DFT results

According to r2SCAN, Al2H3F3 (P1) has a G of 53 GPa and an E of 109 GPa.